Calculated properties

Calculations on bis(tert-butylimido)bis(dimethylamido)molybdenum adsorbed on bare ruthenium(0001) (1.57 nm² supercell) with optB88-vdW//r²SCAN+rVV10 (remark: not checked against measurements) yield a molecular adsorption energy (negative if bound) of -3.35 eV.

Calculations on MoO2Cl2 adsorbed on a full inhibitor layer of butanethiol (bound by BuSH → C4H9S* + ½ H2; 6.1 per nm²) on bare cobalt(0001) (1.47 nm² supercell) with rev-vdW-DF2//r²SCAN+rVV10 (remark: not checked against measurements) yield a molecular adsorption energy (negative if bound) of -0.45 eV.